Calculated properties

Crystal & Symmetry & Case & Functional & Near-Fermi-level density of states (DOS, window half-width ≈ 0.2 eV) [states/eV per atom] \\
\hline
hexagonal SrAgSi (strontium silver silicide) & P6_3/mmc & - & LDA+SOC & 0.857 \\
orthorhombic NbTaW2Si2 (niobium tantalum tungsten silicide) & Fmm2 & fixed HfTaW2Si2 cell & r2SCAN & 0.719 \\